## triclinic Hg2Mo2O7 [P-1, no. 2]
DD-r2SCANH with spin-orbit coupling results
excess of the smallest direct bandgap over the fundamental bandgap at the DD-r2SCANH level: 0.00 eV

## tetragonal Ga2GeS [I-42d, no. 122]
DFT-HSE06 results
volume per atom: 22.3 A^3/atom

## orthorhombic AlCuMg2Se4 [Pmn21, no. 31]
DFT-r2SCAN results
K0: 58 GPa

## tetragonal BeO4Zn3 [I-42m, no. 121]
r2SCAN+rVV10 results
density ρ: 5.44 g cm⁻³
E_hull (compound itself excluded from the hull): 35 meV atom⁻¹
cohesive energy per atom: 4.49 eV/atom

## ZrRhGe [Pnma], (100) surface
DFT-r2SCAN results
E_surf: 2.17 J/m²

## orthorhombic CsCuO [Cmcm, no. 63]
DFT-HSE06 results
computed bandgap: 2.25 eV

## rhombohedral Bi6NpO12 [R-3, no. 148], (10-10) face
DFT-r2SCAN results
E_surf: 0.31 J/m²

## monoclinic O6Sc3Y [P21/m, no. 11]
DFT-HSE06 results
volume per atom: 11.5 A^3/atom

## Li16MnFe8B7O32 [C2]
DFT-HSE06 results
density ρ: 3.24 g cm⁻³
E_hull (compound itself excluded from the hull): 58 meV atom⁻¹

## rhombohedral AlGeSe3 [R-3, no. 148]
r2SCAN+rVV10 results
magnetic moment per atom: 0.00 μB/atom

## hexagonal Ba3NSn [P63/mmc, no. 194], (10-10) face
DFT-r2SCAN results
electron work function: 2.66 eV

## BaW2O6 [C2/m]
DFT-r2SCAN results
volume per atom: 15.1 A^3/atom

## tetragonal NbSiY [P4/nmm, no. 129]
DFT-PBEsol results
remark: the magnetic order is undecided
magnetic moment per atom: 0.17 μB/atom

## tetragonal CuMg2Zr [I4/mmm, no. 139]
DFT-r2SCAN results
K0: 72 GPa

## Eu [Cmme]
DFT-r2SCAN results
degree of elongation of the equilibrium particle shape: 1.01
ECS flatness: 1.06
Wulff area ratio A_{hkl}/A_total for the dominant form: 39 %
area-averaged γ of the equilibrium crystal shape (ECS): 0.53 J/m²
formation energy E_f of 5 nm NPs: 0.181 eV/atom
Wadell sphericity of the Wulff polyhedron: 0.95

## BaLaH5 [I41md]
DFT-HSE06 results
computed bandgap: 2.53 eV